Simulation summary

| crystal | symmetry | system | theory | remark | density of states within about 0.4 eV of the Fermi level [states/eV per atom] |
|---|---|---|---|---|---|
| Y5BSe4 | I4/m, No. 87 | Sc dopant on an Y site (next to 2 B and 4 Se), 1-in-15 replacement | DFT-PBEsol | - | 0.335 |
| ZnCu2Zr2 | P4/mbm, No. 127 | - | DFT-PBEsol | - | 0.916 |
| Ta2W2S3Se5 | Pm | - | r2SCAN+SOC | - | 0.350 |
| Sn5Cu10Te14I | P1, No. 1 | - | DFT-r2SCAN | doubtful: the average over energy may be far from the value at the Fermi level itself, and can even change the other way | 0.247 |